Crystal  Space group  System  Theory  Remark  Result
bare GaAs(110) surface  -  Cl atom (bonded to Mo; one of 2 alike) of intact adsorbed MoO2Cl2, adsorbate coverage of 0.74 per nm²  PBEsol ΔSCF on r2SCAN+rVV10 geometries  its lab check passed, but had no case like this; less sure, as electrons probably drifted into a level that the hole pulls down  Cl 2p3/2 binding energy (referenced to the vacuum level of the adsorbate-free surface, calibrated to one measured line) 203.27 eV
AlMeCl2 adsorbed on bare Si(100), with buckled dimers (p(2×2))  -  coverage 0.85 × 10¹⁴ cm⁻², molecular state  r2SCAN+rVV10  at best metastable, as a reacted form is lower in r2SCAN+rVV10  Q_Bader(adsorbate), net -0.07 e; change in vacuum level on adsorption -0.44 eV
bare amorphous HfO2  -  etch step *OH + *OH → *O + H2O(g) (H2O forming from OH and a neighbouring OH; once the site has reacted with 2 HBr), 1.19 nm² cell  r2SCAN+rVV10  one patch of a glass that a learned potential made  net Bader charge on the reacting H atom at the saddle point 0.63 e
strontium–xenon neutral-atom pair in isolation  -  collision: head-on, energy: CM frame, electronic state: lowest found  scalar-relativistic ωB97M-V  not checked against measurements  turning-point distance for a collision energy of 1 eV 2.845 Å; turning-point distance for a collision energy of 3 eV 2.446 Å; turning-point distance for a collision energy of 10 eV 2.043 Å; turning-point distance for a collision energy of 30 eV 1.683 Å; turning-point distance for a collision energy of 100 eV 1.295 Å; turning-point distance for a collision energy of 300 eV 0.975 Å
O-deficient orthorhombic Pca2_1 Hf₀.₇₅Zr₀.₂₅O₂ with uncompensated vacancies on 3.12% of the O sites  -  σ = 0, Hf₂₄Zr₈O₆₂ SQS (one configuration), monodomain, direction 1 = longest axis, direction 3 = +P defined from the fluorite structure  r2SCAN+rVV10  not checked against measurements  piezoelectric charge constant d33 -3.6 pm/V; piezoelectric charge constant d31 -1.9 pm/V; piezoelectric charge constant d32 -1.9 pm/V; piezoelectric charge constant d15 -2.2 pm/V; piezoelectric charge constant d24 6.8 pm/V; thin-film piezoelectric coefficient d33,f along c, substrate-clamped -4.92 pm/V
the gas-phase silylation SiCl4 + SiHCl3 → Si2Cl6 + HCl  -  -  ωB97X-D3(BJ)  -  molar activation entropy from infinitely separated reactants along the singlet reaction path at 1 bar and 298 K -154.8 J/(mol K); zero-point energy correction to the activation enthalpy from separated reactants (singlet pathway) -6.5 kJ/mol
RuO(CH₂CHCHCH₂)* → Ru(CH₂CHCHCH₂)* + O* on Ru(0001)  -  -  rev-vdW-DF2  -  TS Ru···O distance (bond cleavage) 2.32 Å; abs(ν_imag) at the TS, rigid slab 142 1/cm; net adsorbate charge at the transition state from Bader analysis -0.95 e; ΔE_ZPE‡ for the forward reaction -0.03 eV
gas-phase dissociative electron attachment e⁻ + iPr-fmd → CH3CHNCHNCH(CH3)2 + CH3⁻  -  parent molecule: the neutral radical of the N,N'-diisopropylformamidinato ligand  r2SCAN-D4//ωB97X-D3(BJ)  not checked against measurements  reaction threshold energy from thermochemistry at 0 K 1.25 eV
tetragonal (P42/nmc) ZrO2 with Sc on 6.25% of the cation sites and V on 6.25% of the cation sites  -  stress-free, one quasi-random Zr28Sc2V2O64 cell  r2SCAN+rVV10  -  theoretical density 5.831 g cm⁻³
gaseous trimethylbismuth (BiMe3)  -  Bi atom (bonded to 3 C), isolated molecule  RPBE ΔSCF on r2SCAN+rVV10 geometries  its lab check passed, but lacked some of these elements; its calibration, in a metal, may not carry over  Bi 4f7/2 BE (vs. E_vac, one-point calibration to experiment) 163.35 eV
hydroxylated α-Al₂O₃ substrate, (0001) face, bridging OH site density 15.3 nm⁻²  -  reaction OH* + aniline → NHPh* + H2O (surface group's replacement), 1.37 nm² supercell  ωB97M-V//r2SCAN+rVV10  not checked against measurements; the product isn't quite the equation's  net reaction energy including product desorption, from separated reactants to separated products 2.67 eV; energy change from separated reactants to products still adsorbed on the surface 1.43 eV; E_des of the gaseous product 1.24 eV
zinc blende Si₀.₅Ge₀.₅  -  germanium self-interstitial, ordered alloy, total magnetic moment 0 μB for q = +2 and 1 μB for q = +1  DD-r2SCAN  one charge is never the lowest (negative U)  configuration coordinate displacement ΔQ for the +2/+1 transition 1.82 amu^½ Å; maximum atomic displacement between charge states +2 and +1 0.08 Å
rutile tin dioxide  -  calcium dopant on a tin site  HSE  -  q_min (lowest stable charge state) -2 e
gas-phase DI process e⁻ + InH₂(AsH₃) → 2e⁻ + InH₂⁺ + AsH₃  -  -  CCSD(T)//ωB97X-D3(BJ)  not checked against measurements  reaction threshold energy from thermochemistry at 0 K 6.92 eV
gas-phase reaction CH3CH2OH + cyclo[OSiH2OSiH2OSiH2OSiH2] → CH3CH2OSiH2OSiH2OSiH2OSiH2OH  -  second reactant: a molecular model of a siloxane ring of four Si; surface modeled: silica  transition-state theory with Eckart tunneling on ωB97M-V//ωB97X-D3(BJ)  not checked against measurements  high-pressure-limit log₁₀(reaction efficiency per collision) at 100 °C -18.3; high-pressure-limit log₁₀(reaction efficiency per collision) at 200 °C -15.7; high-pressure-limit log₁₀(reaction efficiency per collision) at 300 °C -14.0; high-pressure-limit log₁₀(reaction efficiency per collision) at 400 °C -12.8
aluminum (Al)  Fm3̄m  vacancy-mediated jump of one Rh solute atom into an adjacent vacant Al site, 2.83 Å hop along (0, 0.5, 0.5) in fractional coordinates  RPBE  not checked against measurements  migration barrier 1.17 eV